DFT results

Compound & Case & Functional & Remark & Orders of magnitude by which uptake on Mo(110) is faster than on Si$_3$N$_4$ at 250 °C & Orders of magnitude by which uptake on Mo(110) is faster than on Si$_3$N$_4$ at 400 °C & Orders of magnitude by which uptake on Mo(110) is faster than on Si$_3$N$_4$ at 550 °C \\
\hline
bare Mo(110) versus amorphous Si3N4 with 4.3 NH2 and 4.3 NH per nm² & initial uptake of MoCl5 after the inhibitor pinacolborane (100 Pa; a layer with a one-molecule gap in each cell wherever it stays), precursor at 10 Pa & transition-state theory on r2SCAN+rVV10 (no better than guessing on published processes) & this method missed its lab check on sticking probabilities; first steps on ideal surfaces, not a film's selectivity; one patch of a glass that a learned potential made; the slab has a lower form; this approach missed its lab check on selectivity; uptake on Mo(110) is rough; uptake on Si3N4 may be too high & 0.0 & 0.1 & 0.8 \\